Calculated properties

Q: What does r2SCAN+rVV10 and r2SCAN give for Cu2BeGeTe4 (I-4)?
A: The maximum TSM electromechanical coupling k² is 0.2 %, the maximum e_31,f of a clamped film is 0.12 C m⁻² and the highest piezoelectric harvester figure of merit is 0.1 GPa.

Task: estimate the r2SCAN+U and HSE06 result for Zn2V3O8 (P1).
Answer: maximum TSM electromechanical coupling k² 3.5 %, maximum e_31,f of a clamped film 0.96 C m⁻² and highest piezoelectric harvester figure of merit 3.8 GPa

Task: estimate the r2SCAN+rVV10 and r2SCAN result for Ag3VSeS3 (R3m).
Answer: maximum TSM electromechanical coupling k² 1.9 %, maximum e_31,f of a clamped film 0.13 C m⁻² and highest piezoelectric harvester figure of merit 0.3 GPa

Q: What does r²SCAN give for Ta9NbO25 (I-4)?
A: The maximum TSM electromechanical coupling k² is 0.1 %, the maximum e_31,f of a clamped film is 0.16 C m⁻² and the highest piezoelectric harvester figure of merit is 0.08 GPa.

Q: What does r²SCAN give for Na4Ga3Ge3O12I (P-43n)?
A: The maximum TSM electromechanical coupling k² is 3.8 %, the maximum e_31,f of a clamped film is 0.25 C m⁻² and the highest piezoelectric harvester figure of merit is 1.2 GPa.

Q: What does r2SCAN+rVV10 and r2SCAN give for orthorhombic SiP (Cmc21)?
A: The maximum TSM electromechanical coupling k² is 0.0 %, the maximum e_31,f of a clamped film is 0.02 C m⁻² and the highest piezoelectric harvester figure of merit is 0 GPa.

Q: What does r²SCAN give for half-Heusler HfRhAs?
A: The maximum TSM electromechanical coupling k² is 0.5 %, the maximum e_31,f of a clamped film is 0.30 C m⁻² and the highest piezoelectric harvester figure of merit is 0.48 GPa.

Task: estimate the r²SCAN result for Zr2Ni2GaSb (I-42d).
Answer: maximum TSM electromechanical coupling k² 0.3 %, maximum e_31,f of a clamped film 0.26 C m⁻² and highest piezoelectric harvester figure of merit 0.3 GPa

Task: estimate the r²SCAN result for NaNd3GeS7 (P63).
Answer: maximum TSM electromechanical coupling k² 9.5 %, maximum e_31,f of a clamped film 0.98 C m⁻² and highest piezoelectric harvester figure of merit 5.4 GPa

Q: What does r2SCAN+rVV10 and r2SCAN give for BaZnOTe (P63mc)?
A: The maximum TSM electromechanical coupling k² is 1.8 %, the maximum e_31,f of a clamped film is 0.19 C m⁻² and the highest piezoelectric harvester figure of merit is 0.37 GPa.

Q: What does r²SCAN give for CdAl4As4Se (R3m)?
A: The maximum TSM electromechanical coupling k² is 0.0 %, the maximum e_31,f of a clamped film is 0.02 C m⁻² and the highest piezoelectric harvester figure of merit is 0 GPa.

Q: What does r2SCAN+rVV10 and r2SCAN give for MgHgSe2 (Pmn21)?
A: The maximum TSM electromechanical coupling k² is 4.2 %, the maximum e_31,f of a clamped film is 0.45 C m⁻² and the highest piezoelectric harvester figure of merit is 1.8 GPa.